formula & symmetry & system & method & remark & result \\
\hline
CuMnTeI & I2$_{1}$2$_{1}$2$_{1}$, orthorhombic & - & HSE06 & - & net magnetic moment μ 0.00 μB per atom \\
C15 CaNi$_{2}$ & - & - & r2SCAN & - & formation energy from the elements -0.12 eV atom⁻¹ \\
Na$_{2}$WS$_{4}$ & P-42$_{1}$c, tetragonal & - & PBE & - & elastic shear modulus 5.3 GPa; Young's modulus E 14 GPa \\
Bi$_{2}$MnAlO$_{6}$ & Pc, monoclinic & - & r2SCAN+U+rVV10 & the magnetic order is undecided & highest magnetic moment on any atom 3.34 μB; net magnetization 0.40 T; min(E$_{non}$-FM) − E$_{FM}$ 0.0 meV per magnetic atom \\
ordered K$_{0.4}$Na$_{1.6}$O & C2/m, monoclinic & - & HSE06 & - & calculated band gap E$_{g}$ 3.01 eV \\
Ti5Rh3 & Im-3m & - & PBE & - & net magnetic moment μ 0.00 μB per atom \\
NiMn$_{2}$TaO$_{6}$ & P1, triclinic & - & r2SCAN & - & theoretical density 6.86 g/cm3 \\
CaCr2O4 & Cmcm & double counting: following, kelvin: 600 & PBEsol+DMFT at 600 K & - & proportion of states on the magnetic ions at the poorer edge of the DMFT band gap, defined as 0 if the gap is absent or set by a broad band 79 %; mean long-time local moment on chromium in dynamical mean-field theory 2.9 μB \\